DFT results

Formula  Symmetry  Functional  Magnetic moment per atom [μB per atom]
CoRhPd  I4mm  r²SCAN  1.15